Crystal, System, Theory, Restoring force on Ag at 22.18 fs [eV/Å], Restoring force on Ag at 40.82 fs [eV/Å], Restoring force on Ag at 65.33 fs [eV/Å], Restoring force on Ag at 93.27 fs [eV/Å], Restoring force on Ag at 120.41 fs [eV/Å], Restoring force on Ag at 156.38 fs [eV/Å]
bare Ag(100), "recoil ejection of Ag from the surface, kick along the outward normal to the Ag atom, which has 8 Ag-Ag bonds to the surface and is outermost, 1.33 nm² cell at 0 K, one trajectory after a recoil of 3.781 eV", r²SCAN molecular dynamics, 0.93, 1.11, 1.19, 1.13, 0.99, 0.81